Calculated properties

compound  space group  theory  vibrational free energy (50 K) [meV/atom]  vibrational free energy (100 K) [meV/atom]  vibrational free energy (200 K) [meV/atom]  vibrational free energy (298 K) [meV/atom]  vibrational free energy (600 K) [meV/atom]  vibrational free energy (1000 K) [meV/atom]
PtCu7  Fm-3m  r2SCAN meta-GGA  30  27  8  -21  -154  -390
ErCl3  C2/m  r2SCAN+rVV10  28  22  -2  -36  -185  -442
Zn2SnGeAs4  I-4  r2SCAN meta-GGA  30  26  6  -25  -162  -404
ilmenite-type ZnSnO3  R-3  r2SCAN meta-GGA  64  62  53  36  -52  -225
Rb6Sn5I6F10  C2/m  r2SCAN+rVV10  24  15  -14  -55  -223  -505
SrCaMnGaO5  C2  r2SCAN+U  60  59  49  31  -61  -239
CsIn5S8  C2/m  r2SCAN meta-GGA  31  26  5  -27  -166  -411
LaBi3S6  P21/m  r2SCAN+rVV10  28  23  0.0  -33  -178  -430
CaCd2P2  P-3m1  r2SCAN meta-GGA  30  26  5  -26  -164  -407
SrAu2O4  I41/a  r2SCAN meta-GGA  60  58  46  26  -72  -258
RbMgScCl6  P-31c  r2SCAN+rVV10  30  25  3  -30  -172  -421
TlCrMo2O8  Pnma  r2SCAN+U  68  65  51  30  -70  -257